Computed values

| Formula | Space group | System | Theory | Remark | Result |
|---|---|---|---|---|---|
| zinc-blende SiGe | F$\bar{4}$3m, #216 | Y-for-Si substitution, ordered alloy, total magnetic moment 1 μB for q = 0 and 0 μB for q = -1 | HISS | - | mass-weighted displacement ΔQ between the charge states (0/-1) 4.90 amu^½ Å; largest displacement of an atom between the charge states (0/-1) 0.40 Å |
| α-Al2O3 | R-3c | Ru on Al's site, net spin 1 μB at charge -2 and 2 μB at charge -3, in a metastable form at charge -2 | DD-r2SCAN | one charge is never the lowest (negative U) | mass-weighted displacement ΔQ between the charge states (-2/-3) 3.75 amu^½ Å; largest displacement of an atom between the charge states (-2/-3) 0.30 Å |